First-principles data

compound  space group  case  theory  remark  result
4H-silicon carbide  -  (Cl(C)–Oᵢ) defect complex, 4H polytype, charge -1, on the C site with 4 Si at 1.89 Å, atom: Cl with 4 Si at 2.08 to 2.55 Å and 1 O at 2.31 Å, part of the defect  r2SCAN  -  QTAIM atomic charge of Cl in the ground state -0.91 e
wurtzite gallium nitride  P6₃mc  (As(N)–Mn(Ga)) defect complex, charge +2, spin 1, about C3v symmetry, nucleus: Ga with 4 N at 1.93 to 2.03 Å, 3.26 Å from the atom with the most spin, mean of 6 alike  HSE06  -  e²qQ/h for ⁶⁹Ga 27.0 MHz; ηQ 0.21; site spin magnetisation (Voronoi-cell integration) 0.006 electrons; integrated s spin density inside the atomic PAW sphere 0.003 electrons; integrated p spin density inside the atomic PAW sphere 0.004 electrons; Nd↑ − Nd↓ in the atom's PAW sphere -0.001 electrons
wurtzite ZnO  P63mc  N on O's site next to Na on Zn's site, charge +2, spin 1, about C1 symmetry, nucleus: O with 4 Zn at 1.93 to 1.98 Å, 2.99 Å from the atom with the most spin  HSE06  -  integrated p spin density inside the atomic PAW sphere 0.011 electrons
reaction CH₃CH₂I* → C₂H₅* + I* on Ru(0001) precovered with 1.3 DMBD per nm²  -  1.59 nm² cell, dmbd: 2,3-dimethylbutadiene  rev-vdW-DF2  further bonds break past the saddle  dTS(C-I), breaking bond 2.71 Å; rigid-slab imaginary frequency at the first-order saddle point, given as a positive number 80 cm^-1; net adsorbate charge at the transition state from Bader analysis -0.11 e; ZPE difference between transition state and initial state -0.09 eV
reaction Rh(C2H4)2(acac)* → Rh(C2H4)(acac)* + C2H4* on Rh(211) precovered with 7.9 O per nm²  -  1.78 nm² cell, acac: acetylacetonate  harmonic transition-state theory on r²SCAN+rVV10//rev-vdW-DF2  the same calculation in rev-vdW-DF2 missed its lab check on clean surfaces' barriers; the surface itself rearranges; any barrier to entering the layer is left out; DFT didn't follow the whole path; the slab's lower magnetic state isn't used; may be too fast, as any rise to the separated fragments isn't counted  log10 of the unblocked reaction probability per gas-surface encounter at 300 °C (no blocking by the layer) 0.0
corundum (alumina)  -  (F(O)–Ge(Al)) defect complex, charge +1, spin 1/2, about C1 symmetry, nucleus: Ge with 5 O at 1.88 to 2.13 Å, part of the defect and with the most spin  DD-PBE0 on HSE06 geometries  this charge is never the stable one; the isotropic part lacks core polarization  ⁷³Ge isotropic HF parameter a -1284 MHz; ⁷³Ge axial hyperfine parameter b (defined by A∥ = a + 2b) -12.9 MHz
the gas-phase protolysis Pt(MeCp)(CH3)Cl2 + HCl → Pt(MeCp)Cl3 + CH4  -  -  transition-state theory with Eckart tunneling on r²SCAN-D4//ωB97X-D3(BJ)  the same calculation in ωB97M-V missed its lab check on rates  log₁₀[k∞(100 °C)/(cm³ molec⁻¹ s⁻¹)] -34.4; log₁₀[k∞(200 °C)/(cm³ molec⁻¹ s⁻¹)] -30.0; log₁₀[k∞(300 °C)/(cm³ molec⁻¹ s⁻¹)] -27.1; log₁₀[k∞(400 °C)/(cm³ molec⁻¹ s⁻¹)] -25.0
formation of CH₂CHCH₂* and H* from CH₃CHCH₂* on the Al/Rh-terminated RhAl(110) slab with Al(CH₃) preadsorbed at a surface density of 5.9 nm⁻²  -  1.01 nm² of surface per periodic cell  r²SCAN+rVV10//rev-vdW-DF2  the same calculation in rev-vdW-DF2 missed its lab check on clean surfaces' barriers; the surface itself rearranges; an adsorbed state may be short-lived; the layer rearranges into a higher form than its reference, and a lower one may exist  reverse activation barrier from the separately adsorbed products 1.31 eV
hydroxyl-covered monoclinic HfO₂(-111) with OH densities of 2.3 nm⁻² (terminal) and 2.3 nm⁻² (bridging)  -  surface Hf atom (bonded to 6 O, and to Cl of the adsorbate; 1.9 Å below the adsorbate-free surface's top heavy atom; one of 2 alike) beside the adsorbed product of the step O-MoCl4* + H2O → O-MoCl3(OH)* + HCl (earlier: MoCl5 binds at O-H and loses Cl as HCl), θ = 0.76 nm⁻²  HSE06 ΔSCF on r²SCAN+rVV10 geometries  its lab check passed, but had no case like this; the product may have lower forms; less sure for a transition metal in a compound  Hf 4f7/2 core-level shift with respect to the substrate line 0.13 eV
N replacing O near the interface of an amorphous Al₂O₃ layer on amorphous InGa₃Zn₂O₈  -  interface 1, depth 5.2 Å into a-Al₂O₃, 4 aluminum neighbors  HSE06  one site in one model  net spin magnetic moment in charge state +2 1 Bohr magnetons; length of the shortest bond formed by the N atom, with O, charge state +2 1.340 Å; intrinsic atomic orbital (IAO) partial charge of N in charge state +2 -0.35 e; largest Hirshfeld-projected spin on any one atom, an N atom, charge state +2 0.58 Bohr magnetons
substitutional C_Si at the coincidence-site interface of C54-structure TiSi₂(001) with WC-structured TaN(0001) terminated by Ta  -  solute density one per 1.38 nm², 7:19 coincidence cell, 4.2° rotation, TaN strained by -1.2% and -1.8%, cell setting with a shortest and c longest  PBEsol  the same calculation in r2SCAN missed its lab check; an idealized interface, with no sites tried inside the TaN; a lower, rearranged form on a fracture surface isn't counted; may depend strongly on the coverage; the conductor would break within itself first  ΔW_sep per solute atom (Rice-Wang), solute on the TiSi₂ fracture surface, negative for embrittlement 0.33 eV
amorphous InZnO_x (In/Zn = 5/1)  -  O atom (bonded to 2 In and 1 Zn; 2.84 Å from the defect) at interstitial H (charge +1; as a hydroxyl; nearest metals In at 2.6 Å, In at 2.6 Å, In at 2.6 Å, In at 2.8 Å and In at 3.4 Å)  r2SCAN  such values missed their lab check; a learned potential made the glass  ¹⁷O C_Q 5.13 MHz; asymmetry parameter η of the electric field gradient tensor 0.40